Computed values

KLa2CuSeS3 (space group Cmcm) (element: K) was studied in PBEsol, where its lowest PBEsol frequency among zone-center optical phonons and cell-doubling modes equals 22 1/cm.